Au2AgSn in P4/mmm, Cd substituting for Ag, 1 in 8 by r2SCAN => substitution energy E<sub>sub</sub> -0.2 eV
Ti<sub>3</sub>Co<sub>5</sub> in Pbam, No. 55, Vac<sub>Ti</sub><sup>×</sup> (10-fold site), Ti-rich case, periodic cell with 32 atoms by PET-OMat-S (machine-learned potential) => defect formation energy 2.8 eV
NbMnRu<sub>2</sub> in P4/mmm, No. 123, Ru<sub>Nb</sub><sup>×</sup>, supercell size: 32 atoms, reference: pure elements by r2SCAN => defect formation energy 2.5 eV
Ti<sub>4</sub>SnC<sub>2</sub>P (11-20) in P-6m2, No. 187, 7.9 Å thick film by HSE06 => density of states within about 0.2 eV of the Fermi energy 0.288 states/eV per atom
La<sub>5</sub>PSe<sub>4</sub> (110) in I4/mmm, No. 139, 9.0 Å thick film by r2SCAN+rVV10 => E<sub>vac</sub> − E<sub>F</sub> 2.4 eV
CaCuPtGe<sub>2</sub> (100) in I-4m2, No. 119, 8.4 Å thick film by HSE12+SOC => theoretical band gap 0.0 eV
Pb<sub>4</sub>SnSe<sub>2</sub>Te<sub>3</sub> (010) in Imm2, No. 44, 12.6 Å thick film by HSE06 => specific surface energy 0.1 J/m^2
BiIn<sub>2</sub>Sb<sub>3</sub>Te<sub>9</sub> in Cm, No. 8, freestanding sheet, 1L by BEEF-vdW (remark: doubtful: it includes the strain energy of another functional's geometry) => enthalpy of formation -0.1 eV atom⁻¹
Hf2PtSe4Te2, sheet by r2SCAN (remark: doubtful) => CBM depth below vacuum 4.7 eV
TiNb<sub>5</sub>C<sub>2</sub>N<sub>4</sub> in P1, No. 1, O<sub>C</sub> (next to 6 Nb), 1/8 substitution by PBEsol => density of states within about 0.4 eV of the Fermi energy 0.403 states/eV per atom
ordered W<sub>0.75</sub>Mo<sub>0.25</sub>S<sub>1.75</sub>Se<sub>0.25</sub> in Pm, No. 6, W<sub>i</sub><sup>×</sup>, cell size N<sub>atoms</sub> = 24 by MN12-SX (remark: doubtful: the cells may differ in a second way, such as a distortion that only some of them made, so their differences needn't come from the stated change) => theoretical largest E<sub>g</sub> near the Fermi energy 0.304 eV, theoretical ε(lowest unoccupied) − ε(highest occupied) 0.000 eV
Ti<sub>2</sub>TaBi, film with its surfaces parallel to the (110) planes, ≈12 Å thick, Bi → Sb substitution at the outermost Bi sites by HSE06 => E<sub>vac</sub> − E<sub>F</sub> 4.3 eV
Mg<sub>2</sub>RuH<sub>6</sub> in Fm-3m, No. 225, Vac<sub>H</sub><sup>×</sup>, supercell size: 72 atoms, reference: pure elements by r2SCAN (remark: doubtful: it includes the strain energy of another functional's geometry) => defect formation energy 1.3 eV
Sc<sub>2</sub>NiAs, film with its surfaces parallel to the (010) planes, ~9 Å thick, indexed on the ordered crystal's axes, outermost Ni replaced by Pt by HSE06 => total magnetic moment per atom 0.0 μ_B/atom
CaHgSn in P63mc, (10-10) surface, 12.5 Å film by HSE06 (remark: doubtful: it includes the strain energy of another functional's geometry) => specific surface energy 0.9 J/m^2
Ba2TiSe4 in P21/m, neutral Ba vacancy (11-fold site), 28-atom cell by r2SCAN => total magnetization of the cell 1.999 μB, largest local magnetic moment (spin contribution) 0.250 μB
Sc<sub>5</sub>MnCu<sub>4</sub> (110) in P4/mmm, No. 123, 4.5 Å thick film by SevenNet-0 (machine-learned potential) => specific surface energy 1.1 J/m^2
YRhGe (110) in Pnma, No. 62, 7.2 Å thick film by HSE06 => E<sub>vac</sub> − E<sub>F</sub> 3.7 eV
MgAl2O4 in I41/amd, Se substituting for Mg, 1 in 4 by PBEsol => theoretical largest E<sub>g</sub> near the Fermi energy 1.874 eV, theoretical ε(lowest unoccupied) − ε(highest occupied) 1.874 eV
SrTa<sub>4</sub>O<sub>11</sub> in P6<sub>3</sub>22, No. 182, Bi<sub>Ta</sub> (site 1 of 2), 1/8 substitution by HSE06 => substitution energy E<sub>sub</sub> 8.3 eV
Ca2Rh2Sb in C2/c, (100) surface, 14.4 Å film by r2SCAN => specific surface energy 1.2 J/m^2
CoNi3Ge2Si2 in Amm2, Pt substituting for Co, 1 in 4 by N12 => density of states within about 0.4 eV of the Fermi energy 0.248 states/eV per atom
HfTiN (11-20) in P3m1, No. 156, 6.2 Å thick film by r2SCAN => specific surface energy 2.4 J/m^2
Sc2RuSn, (110) film, about 9 Å thick (on the ordered crystal's own axes), with Fe for the outermost Ru by HSE06 => theoretical band gap 0.0 eV
Co<sub>2</sub>ZrSi<sub>2</sub> in I4/mmm, No. 139 by HSE06 => volume per atom 13 A^3/atom
NaNiAsO4 in R-3, Cl substituting for O (3-fold site), 1 in 24 by r2SCAN+rVV10 => theoretical largest E<sub>g</sub> near the Fermi energy 0.969 eV, theoretical ε(lowest unoccupied) − ε(highest occupied) 0.969 eV
Ir<sub>4</sub>Rh in C2/m, No. 12, Pt<sub>Rh</sub>, 1/6 substitution by r2SCAN+SOC => density of states within about 0.4 eV of the Fermi energy 0.971 states/eV per atom
Nb<sub>3</sub>Co<sub>4</sub>Ag in C2/m, No. 12 by PBEsol => volume per atom 14 A^3/atom
BaPd<sub>2</sub>SnSb in P4/nmm, No. 129 by HSE06 (remark: doubtful: it includes the strain energy of another functional's geometry) => enthalpy of formation -0.9 eV atom⁻¹
LaZrTe<sub>3</sub> in C2/m, No. 12 by PET-MAD-S 1.6 (machine-learned potential) => polycrystalline shear modulus in the Voigt-Reuss-Hill approximation 28.42 GPa, Hill-averaged Young's modulus 71.12 GPa, Voigt-Reuss-Hill Poisson ratio ν<sub>VRH</sub> 0.251, polycrystalline longitudinal sound velocity 3.653 km/s, S-wave velocity of the polycrystalline material 2.106 km/s, Debye characteristic temperature from elastic data 219.8 K
ZrCoSi in P21/m, Al substituting for Si (next to 3 Co and 6 Zr), 1 in 12 by PET-OMAD-S (machine-learned potential) => substitution energy E<sub>sub</sub> 1.6 eV
Sc<sub>4</sub>IrPt<sub>2</sub>Zn in R-3m, No. 166, La<sub>Sc</sub> (8-fold site), 1/16 substitution by r2SCAN+SOC (remark: doubtful: it includes the strain energy of another functional's geometry) => substitution energy E<sub>sub</sub> 1.4 eV